Simulation summary

r2SCAN shifted to the HSE06 gap gives Li2HgSiO4 [I-42m] a long-wavelength refractive index of 1.86, an electronic dielectric constant of 3.46, an index of refraction n for 589 nm light of 1.91, a Δn(λ → ∞) of 0.080, a 589 nm birefringence of 0.091 and a reciprocal dispersive power of 23.

r2SCAN shifted to the HSE06 gap predicts that TbO2H2Cl [P2_1/m] has a long-wavelength refractive index of 1.80, an electronic dielectric constant of 3.24, an index of refraction n for 589 nm light of 1.82, a Δn(λ → ∞) of 0.055, a 589 nm birefringence of 0.057 and a reciprocal dispersive power of 53.

r2SCAN shifted to the HSE06 gap gives KNa2PtO2 [Pnnm] a long-wavelength refractive index of 1.96, an electronic dielectric constant of 3.84, an index of refraction n for 589 nm light of 2.08, a Δn(λ → ∞) of 0.067, a 589 nm birefringence of 0.339 and a direct absorption onset at α = 1 μm⁻¹ of 1.75 eV.

r2SCAN+rVV10 shifted to the HSE06 gap gives C6H9NO5S [P2_1] a long-wavelength refractive index of 1.69, an electronic dielectric constant of 2.86, an index of refraction n for 589 nm light of 1.72, a Δn(λ → ∞) of 0.214, a 589 nm birefringence of 0.238 and a reciprocal dispersive power of 32.

r2SCAN shifted to the HSE06 gap gives the sodium tantalum nitride NaTaN2 [R-3m] a long-wavelength refractive index of 2.71, an electronic dielectric constant of 7.34, an index of refraction n for 589 nm light of 2.96, a Δn(λ → ∞) of 0.592, a 589 nm birefringence of 0.763 and a direct absorption onset at α = 1 μm⁻¹ of 2.92 eV.

r2SCAN+rVV10 shifted to the HSE06 gap predicts that C3H7CdCl2NO2 [Pna2_1] has a long-wavelength refractive index of 1.71, an electronic dielectric constant of 2.94, an index of refraction n for 589 nm light of 1.74, a Δn(λ → ∞) of 0.075, a 589 nm birefringence of 0.081 and a reciprocal dispersive power of 47.

r2SCAN shifted to the HSE06 gap predicts that the lithium gold oxide Li3AuO2 [P4_2/mnm] has a long-wavelength refractive index of 2.04, an electronic dielectric constant of 4.14, an index of refraction n for 589 nm light of 2.11, a Δn(λ → ∞) of 0.056, a 589 nm birefringence of 0.054 and a reciprocal dispersive power of 18.

r2SCAN shifted to the HSE06 gap with spin–orbit coupling predicts that the lead magnesium tungsten oxide Pb2MgWO6 [Fm-3m] has a long-wavelength refractive index of 2.49, an electronic dielectric constant of 6.22, an index of refraction n for 589 nm light of 2.62, a reciprocal dispersive power of 15, a direct absorption onset at α = 1 μm⁻¹ of 3.62 eV and a calculated optical absorption onset relative to E_g of 0.18 eV.